Task: estimate the r²SCAN+D3(BJ) result for P substituting for S (site 3 of 3) in W2S3Se (Cm) (1 in 18).
Answer: computed largest energy gap near the Fermi level 0.938 eV and computed gap between the highest occupied and lowest unoccupied levels 0.000 eV